initially bare TiN(100), then modified (N replaced by 3 F: 5.6 per nm²), recoil ejection of TiF from the surface, kick along the outward normal to the group TiF as a whole, which has 1 Ti-N and 3 Ti-F bonds to the surface and whose Ti lies 0.74 Å below the highest atom, 0.71 nm² cell at 0 K; r2SCAN molecular dynamics (remark: not checked against measurements); estimated residual outward kinetic energy of TiF after escape, for a recoil energy of 9.625 eV 0.86 eV; estimated residual outward kinetic energy of TiF after escape, for a recoil energy of 10.2 eV 1.43 eV; estimated residual outward kinetic energy of TiF after escape, for a recoil energy of 12.13 eV 2.65 eV